tetragonal tungsten disilicide (I4/mmm, No. 139), substitutional Ni on the Si site (Ni_Si), 5.56% Ni doping, -3.6% biaxial strain in the (001) plane
functional: DFT (PBEsol)
mean density of states in a window of roughly ±0.4 eV centred on EF: 0.290 states/eV per atom

Ti2CN (I41/amd, No. 141), substitutional B on the C site (B_C), doped with 25% boron
functional: DFT-LDA
mean density of states in a window of roughly ±0.4 eV centred on EF: 0.296 states/eV per atom

Sn4S5Te3 (Cm, No. 8), substitutional Al on the Sn site (Al_Sn) (site 4 of 4), doped with 25% aluminum
functional: revPBE+D3(BJ)+SOC
mean density of states in a window of roughly ±0.4 eV centred on EF: 0.289 states/eV per atom

Hf2VC3 (Immm, No. 71)
functional: DFT (PBEsol)
mean density of states in a window of roughly ±0.4 eV centred on EF: 0.345 states/eV per atom
isotropically averaged Drude plasma energy: 4.367 eV
bulk resistivity × MFP, directional mean: 12.86 10⁻¹⁶ Ω m²
mixing enthalpy with respect to Fm-3m HfC and Fm-3m VC: 118.4 meV atom⁻¹

MgAlB4 (Immm), Hg substituting for Al, 1 in 4
functional: LAK
mean density of states in a window of roughly ±0.4 eV centred on EF: 0.150 states/eV per atom

Au2AgSn (P-6m2, No. 187), substitutional Al on the Sn site (Al_Sn), substituted fraction x = 1/8
functional: DFT-LDA
mean density of states in a window of roughly ±0.4 eV centred on EF: 0.428 states/eV per atom

Ga3AlAsSb3 (P3m1, No. 156)
functional: r2SCAN+D3(BJ)
mean density of states in a window of roughly ±0.4 eV centred on EF: 0.032 states/eV per atom

Ta2NbN3 (P-62m), W substituting for Nb, 1 in 6
functional: DFT (PBE)
mean density of states in a window of roughly ±0.4 eV centred on EF: 0.152 states/eV per atom

Si4CGe3 (Amm2, No. 38)
functional: GFN1-xTB (tight binding)
mean density of states in a window of roughly ±0.4 eV centred on EF: 0.178 states/eV per atom

Ru3Cu (P-6m2), Ag substituting for Cu, 11.1% Ag
functional: DFT (PBE)
mean density of states in a window of roughly ±0.4 eV centred on EF: 0.792 states/eV per atom

Sr2TiRuO6 (P4/mmm, No. 123)
functional: DFT (PBEsol)
mean density of states in a window of roughly ±0.4 eV centred on EF: 0.354 states/eV per atom
near-EF spin polarization: -1.46 %
maximum atom-resolved spin moment: 0.075 μB

cubic spinel AgIn5S8 (F-43m, No. 216), substitutional Zn on the In site (Zn_In) (6-fold site), doped with 10% zinc
functional: DFT-LDA
mean density of states in a window of roughly ±0.4 eV centred on EF: 0.194 states/eV per atom